First-principles data

amorphous In-Ga-Zn-O (In:Ga:Zn = 1:4:1), O atom (bonded to 1 In and 2 Ga; 3.21 Å from the defect) at an O vacancy (charge +2; the missing O was bonded to 2 Ga and 1 Zn; nearest metals Zn at 2.0 Å, Ga at 2.4 Å, Ga at 3.0 Å, Zn at 3.5 Å and In at 3.6 Å) | r2SCAN meta-GGA (remark: not checked against measurements; a learned potential made the glass; without the cell's charged background, about 0.2 eV higher per unit of positive charge; with the core hole its sign may differ) | initial-state contribution to the O 1s binding energy shift from the average over O atoms in the defect-free film 0.01 eV | change in the atom's initial-state O 1s binding energy on introducing the defect -0.09 eV
amorphous gallium zinc oxide with an atomic Ga:Zn ratio of 1:2, O atom (of a hydroxyl; neighbours Zn at 1.99 Å (which has 4 O), Zn at 2.01 Å (4 O), Zn at 2.03 Å (5 O); H at 0.985 Å; 0.99 Å from the defect) at interstitial H (charge +1; as a hydroxyl; nearest metals Zn at 2.4 Å, Zn at 2.4 Å, Zn at 2.4 Å, Ga at 2.6 Å and Zn at 2.8 Å) | r2SCAN meta-GGA (remark: not checked against measurements; a learned potential made the glass; includes a lasting rearrangement of the glass; without the cell's charged background, about 0.2 eV higher per unit of positive charge; with the core hole its sign may differ) | initial-state contribution to the O 1s binding energy shift from the average over O atoms in the defect-free film 0.13 eV | change in the atom's initial-state O 1s binding energy on introducing the defect 0.48 eV
amorphous indium zinc oxide with an atomic In:Zn ratio of 1:3, O atom (bonded to 2 In and 1 Zn; to 3 In and 1 Zn without the defect; 2.91 Å from the defect) at an O vacancy holding two H (charge +2; as one H on metal and a hydroxyl; the missing O was bonded to 1 In and 3 Zn; nearest metals In at 1.9 Å, Zn at 2.2 Å, Zn at 2.2 Å, Zn at 2.3 Å and In at 3.3 Å) | r2SCAN meta-GGA (remark: not checked against measurements; a learned potential made the glass; without the cell's charged background, about 0.2 eV higher per unit of positive charge; with the core hole its sign may differ) | initial-state contribution to the O 1s binding energy shift from the average over O atoms in the defect-free film 0.17 eV | change in the atom's initial-state O 1s binding energy on introducing the defect 0.53 eV
amorphous In-Zn oxide (In:Zn = 1:2), O atom (bonded to 1 In and 3 Zn; 2.48 Å from the defect) at an O vacancy (charge 0; the missing O was bonded to 1 In and 3 Zn; nearest metals Zn at 1.6 Å, In at 1.6 Å, Zn at 2.2 Å, Zn at 2.8 Å and In at 3.3 Å) | r2SCAN meta-GGA (remark: not checked against measurements; a learned potential made the glass; it may ionize in a larger cell; with the core hole its sign may differ) | initial-state contribution to the O 1s binding energy shift from the average over O atoms in the defect-free film 0.42 eV | change in the atom's initial-state O 1s binding energy on introducing the defect 0.45 eV